Simulation summary

We ran LAK on r²SCAN geometries on a Zn atom (bonded to 4 O; 3.67 Å from the defect) at interstitial H (charge -1; as H on metal; nearest metals Zn at 1.7 Å, Ga at 1.7 Å, Zn at 2.7 Å, Ga at 3.2 Å and Ga at 3.2 Å) in amorphous InGaZnO4 (remark: such values missed their lab check; a learned potential made the glass; usually not the lowest form at this charge) and found that its C_Q(⁶⁷Zn) is 35.6 MHz. When an isolated slab with 6 metal-atom layers built from bulk ferroelectric Pca21 HfO2 in the (010) orientation (polar axis [001], NH3-covered surfaces (1 NH3/26 Å² each)) is calculated with r²SCAN+rVV10 (remark: not checked against measurements), the surface stress f along the 5.04 Å cell axis (f > 0 for tension) is -2.89 N/m, the surface stress perpendicular to the 5.04 Å cell edge (tensile positive) is 1.09 N/m and the surface shear stress magnitude along the 5.04 Å cell vector is 0.74 N/m. When polar orthorhombic (Pca21) HfO2 with Ba on 6.25% of the cation sites and compensating vacancies on 3.12% of the O sites ((001) film at +2% biaxial strain, one quasi-random Hf30Ba2O62 cell) is calculated with r²SCAN+rVV10 (remark: not checked against measurements), the a is 5.384 Å, the cell length b is 5.114 Å and the c-axis length is 5.047 Å. When the 180-degree domain wall lying in (010) in ferroelectric Pca21 ZrO2 (-1.5% a-axis and 0% b-axis strain transverse to the polar axis, tetragonal pattern maintained, polar layers in registry) is calculated with HSE06 on r²SCAN+rVV10 geometries (remark: not checked against measurements), the domain-wall energy is 270 mJ/m² and the wall-migration barrier for the entire wall advancing one step, each O staying in its own cation tetrahedron is 38.4 mJ/m². When gaseous ReO2H⁻ (doublet, anion of: hydridodioxorhenium) is calculated with ωB97X-D3(BJ), the Re–O distance (center to ligand) is 1.721 Å, the r(Re-H) is 1.707 Å, the H–Re–O valence angle is 115 degrees and the θ(O–Re–O) is 130 degrees. When C on O's site next to interstitial Na in α-quartz SiO2 (space group P3221) (charge -1, atom: O with 1 Si at 1.55 Å and 1 Na at 2.17 Å, 1.8 Å from the defect) is calculated with PBEsol ΔSCF on r²SCAN geometries (remark: such values missed their lab check), the E_B(O 1s) − E_B(O 1s, perfect crystal) is -4.19 eV. We ran LDA on r²SCAN+rVV10 geometries on a short-circuited IrO2(100)/HfO2(001)/IrO2(100) capacitor with a polar Pca2_1 film and O-terminated electrodes (8 cation planes thick, rutile IrO2 strained to fit the film, abrupt single-domain model, polarization counted from cubic fluorite) (remark: the same calculation in r2SCAN+rVV10 missed its lab check; the electrode is strained by up to 5.1%; includes any change in the interface's bonding) and found that its change in electron Schottky barrier height on polarization reversal (P away from minus toward the electrode) is 1.77 eV. When the aqueous cleavage of the Si-O bond of Si(CH=CH2)(OH)2-OSiH3 (a cluster model of a low-k film or a silane's monolayer) by OH⁻ (3 further explicit waters, etchant at 1 mol/L, associative path) is calculated with ωB97M-V/C-PCM//B3LYP-D4 (remark: this method missed its lab check), the G(reactant complex) − G(separated reactants) at 25 °C is -13.0 kJ/mol, the G(TS1) − G(separated reactants) for Si–O formation at 25 °C is 37.5 kJ/mol, the Gibbs free energy change for forming the intermediate adduct from the separated reactants at 25 °C is 14.0 kJ/mol, the G(TS2) − G(separated reactants) for the Si–O bond-breaking step at 25 °C is 30.5 kJ/mol and the relative Gibbs energy of the post-reaction complex (25 °C, separated reactants as zero) is -17.2 kJ/mol. When AlCl3 adsorbed on a full inhibitor layer of (dimethylamino)trimethylsilane (bound by SiMe3(NMe2) → SiC5H14N* + ½ H2; 1.9 per nm²), less one molecule per cell, on bare Ru(0001) slab (A = 1.57 nm² per cell) is calculated with rev-vdW-DF2//r²SCAN+rVV10 (remark: not checked against measurements), the adsorption energy for molecular (undissociated) adsorption, negative if favourable is -2.60 eV. When AlMe3 adsorbed on GaN(0001), with three Cl for every four top Ga atoms (coverage 0.95 × 10¹⁴ cm⁻², molecular state) is calculated with r²SCAN+rVV10 (remark: the slab has an unscreened polarization field; at best metastable, as a reacted form is lower in r2SCAN+rVV10; a bond of the surface opens), the deformation energy of the surface is 1.97 eV, the E(adsorbate in adsorbed geometry) − E(relaxed free adsorbate) is 2.46 eV, the interaction energy of the deformed adsorbate and surface is -5.37 eV and the change in nonlocal dispersion energy on adsorption is -0.39 eV. When the reaction N-H* + B2H6 → N-B2H5* + H2 (first ligand exchange) on β-phase Si3N4(0001) with surface group densities of 6.0 nm⁻² (NH2) and 6.0 nm⁻² (NH) (A = 1.50 nm² per surface cell) is calculated with ωB97M-V//r²SCAN+rVV10 with a CCSD(T) cluster correction (remark: not checked against measurements), the adsorption energy prior to reaction, negative for binding is -0.35 eV. We ran r²SCAN-D4/SMD//B3LYP-D4 with 12 explicit outer waters on the aqueous ligand substitution [TiF3(H2O)3] + F⁻ → [TiF4(H2O)2]⁻ + H2O (remark: the same calculation in ωB97M-V/SMD missed its lab check; the method's mean absolute error on like measurements is 1.9 log units) and found that its log10 K_assoc at T = 25 °C is 2.8. We ran B2GP-PLYP-D3(BJ)//ωB97X-D3(BJ) on the reaction Pt(CO)4(g) + e⁻ → Pt(CO)3⁻(g) + CO⁺(g) + e⁻ (remark: not checked against measurements) and found that its thermochemical reaction threshold ΔE(0 K) is 13.43 eV. When a 3-atom Al cluster on Si(100)-(2×1), with one H on each dimer atom (lowest form found, including any reaction with the surface) is calculated with r²SCAN+rVV10 (remark: this method missed its lab check; it reacts with the surface, and a lower structure may well be missing), the −E_form per atom of the adsorbed cluster, relative to isolated adatoms (positive = stable) is 1.25 eV, the per-atom energy with the bulk metal as zero is 1.24 eV and the binding energy per atom relative to free atoms (positive = bound) is 2.49 eV. When Br on the O site in dizinc stannate (Zn2SnO4) (space group P4122, no. 91) (Wyckoff site 8d, coordinated by 3 Zn and 1 Sn at an average distance of 2.04 Å) is calculated with r²SCAN with HSE06 band edges + a hydrogenic model with r²SCAN's band mass (remark: the host's gap may be too narrow; this method missed its lab check), the transition level ε(0/1+) measured from the VBM is 3.24 eV and the transition level ε(0/1+) measured down from the CBM is 0.03 eV. When an O atom (bonded to 1 In and 2 Ga; to 1 In and 3 Ga without the defect; 2.55 Å from the defect) at interstitial H (charge -1; as H on metal; nearest metals Zn at 1.6 Å, Ga at 1.8 Å, In at 3.1 Å, Ga at 3.2 Å and Ga at 3.2 Å) in amorphous mixed oxide of indium, gallium and zinc in the atomic proportions 1:2:1 is calculated with r²SCAN (remark: such values missed their lab check; a learned potential made the glass; usually not the lowest form at this charge), the ¹⁷O quadrupolar coupling constant C_Q is 4.36 MHz and the η (EFG) is 0.67. When an O atom (bonded to 2 In and 1 Ga at 1.88 to 2.15 Å) (the lower in coupling of 2 such) in amorphous mixed oxide of indium, gallium and zinc in the atomic proportions 3:1:1 (undefected host, quenched structure no. 4) is calculated with HSE06 on r²SCAN geometries (remark: such values missed their lab check; a learned potential made the glass), the ¹⁷O quadrupolar coupling constant C_Q is 2.64 MHz. When the B interstitial in titanium(III) nitride (TiN) (space group Fm-3m, no. 225) (a further low-energy defect structure, 4 N adjacent to the B atom, which lies 1.84 Å from the closest ideal N site) is calculated with PBEsol on rescaled r²SCAN geometries (remark: not checked against measurements), the energy relative to the most stable r2SCAN site (B with 3 N and 1 Ti neighbors) excluding zero-point energy is -0.06 eV. When Zn_Co in CoSi(100) (Co/Si-terminated, site depth 0.1 Å) is calculated with rev-vdW-DF2, the height h of Zn above the top atoms of the bare surface is 0.30 Å, the Zn offset from the lattice site is 0.38 Å, the distance between Zn and the closest Si atom is 2.41 Å, the distance between Zn and the closest Co atom is 2.64 Å, the Bader charge on Zn is 0.13 e and the maximum relaxation distance of any host atom is 0.16 Å. We ran r²SCAN+rVV10//PBE0-D3(BJ) on the gas-phase reaction PtF4 → PtF3 + F (remark: not checked against measurements; spin-orbit coupling is treated only roughly) and found that its ΔH_r(T = 298 K) is 340.9 kJ/mol. When the reaction CH3C(C)CH2* → CH3C(C)CH* + H* on Ni(111) is calculated with rev-vdW-DF2 (remark: this method missed its lab check), the activation energy from the adsorbed reactant is 0.51 eV. We ran r²SCAN on InP (F-43m) with Be on 6.25% of the In sites (1.2×10²¹ cm⁻³) (periodic array of neutral dopants, at the undoped r2SCAN+rVV10 lattice, no spin-orbit coupling) (remark: not checked against measurements) and found that its valence-band shift ΔE_v relative to the undoped crystal, aligned at the host cores is 0.064 eV, its unfolded weight at the valence band edge E_v is 96 %, its projection of the VBM state onto Be is 0.7 %, its ΔE_C on doping (host-core aligned) is 0.089 eV, its spectral weight retained by the conduction band edge is 99 % and its projection of the CBM state onto Be is 1.4 %. When CH3N(CH3)CCH adsorbed on Al/Ni-terminated NiAl(110) is calculated with rev-vdW-DF2, the ΔZPVE on adsorption is 0.05 eV, the net atoms-in-molecules (AIM) charge of the adsorbate is -1.25 e, the ΔWF on adsorption, 0.94 nm² per adsorbate is -1.08 eV and the maximum harmonic vibrational wavenumber of the adsorbate is 3041 cm⁻¹. We ran LAK + Landauer transport on O at the Σ19 (331)[1-10] symmetric tilt grain boundary in fcc Cu (at interstitial sites, 0.9 atoms nm⁻² of solute) (remark: the same calculation in r2SCAN missed its lab check on pure metals' clean boundaries; may not be converged) and found that its ΔRA relative to the clean boundary is 0.108 fΩ m², its AR is 0.372 fΩ m², its mean electron reflection probability is 30.0 % and its Landauer conductance per unit cross-sectional area is 0.8072 ×10¹⁵ S/m². We ran PBE0-D3(BJ) on gaseous Lu(NEt2)3 and found that its molecular dipole moment is 3.36 D, its orbital energy of the HOMO is -5.18 eV, its calculated ΔE_HOMO-LUMO is 4.41 eV, its zero-point energy (ZPE) is 1080.7 kJ/mol, its standard absolute molar entropy, 298 K is 682 J/(mol K) and its harmonic IR peak position of the most intense band is 2927 cm⁻¹. We ran r²SCAN+rVV10 on the reaction H(g) + CH3* → CH4(g) (abstraction by a radical) at a surface Si atom at a step's edge on H-precovered 4H-SiC(000-1) surface with bilayer steps, bare only where the reaction needs open sites (neighbouring Si site occupied by H, cell area 2.62 nm²) (remark: not checked against measurements) and found that its energy of reaction between isolated reactants and isolated products is -1.15 eV. We ran HSE06 on r²SCAN geometries on a Zn atom (bonded to 5 O at 2.01 to 2.31 Å) in amorphous mixed oxide of indium, gallium and zinc in the atomic proportions 3:1:2 (undefected host, quenched structure no. 2) (remark: such values missed their lab check; a learned potential made the glass) and found that its C_Q(⁶⁷Zn) is 22.3 MHz. We ran rev-vdW-DF2//r²SCAN+rVV10 on the reaction Al(HCOO)* + F* + HCOOH(g) → Al(HCOO)2* + HF(g) at a top Al atom (originally bonded to 2 O and 2 F) on amorphous Al2O3 (7.2 F nm⁻²) (surface area of 1.11 nm² per cell) (remark: not checked against measurements; a state may be metastable; one patch of a glass that a learned potential made; the surface is metastable, as it has a lower form) and found that its reaction energy of the ligand uptake step is 0.16 eV. When ScCo2Si2 (space group I4/mmm) is calculated with r²SCAN (remark: not checked against measurements), the resistivity–mean free path product for transport along a, constant-λ approximation is 17.8 ×10⁻¹⁶ Ω m², the ρλ along the c axis at constant λ is 10.5 ×10⁻¹⁶ Ω m² and the direction-averaged ρ₀λ product (constant mean free path approximation) is 14.4 ×10⁻¹⁶ Ω m². When Si–O scission in Si(OH)3-OH by HF(aq) (1 further explicit water, etchant at 1 mol/L, associative path) is calculated with ωB97M-V/SMD//B3LYP-D4 (remark: this method missed its lab check), the Gibbs energy of activation at 25 °C taken as the largest increase from the reactants or any preceding minimum is 77.8 kJ/mol, the common logarithm of the transition-state theory (TST) rate per bond per second in 1 molar etchant at 25 °C is -0.8 and the base-10 logarithm of the second-order rate constant per bond in L/(mol·s) from the Eyring equation at 25 °C and infinite dilution is -0.8. When Ir adatom on a free-standing 1T-ZrS2 monolayer with a nearest-neighbour S divacancy across the layer, one vacancy in the top and one in the bottom face is calculated with RPBE on r²SCAN+rVV10 geometries (remark: not checked against measurements; the empty opening is metastable; leaving the opening costs more), the ΔE‡ for passage through the sheet, relative to the landing site is 1.68 eV. We ran RPBE on rescaled PBEsol geometries on the step along [1-10] on the (110) surface of RuAl (space group Pm-3m) (unreconstructed, one layer high, from the vicinal (3 3 -1) surface with terraces 8.9 Å wide, second lowest-energy edge termination in PBEsol at midway chemical potentials, whose least coordinated atom is Ru with 7 neighbours, with 0.5 fewer Al atoms per period than the crystal and its terraces would have) (remark: the same calculation in r2SCAN+rVV10 missed its lab check) and found that its formation energy per step period at the center of the chemical potential range bounded by the pure elements is 1405 meV, its step energy per unit length at chemical potentials midway between the pure-element limits is 329.0 meV/Å, its step energy per repeat unit under Ru-rich conditions (Δμ_Ru = 0 relative to elemental Ru) is 1091 meV and its step energy per repeat unit under Al-rich conditions (Δμ_Al = 0 relative to elemental Al) is 1720 meV.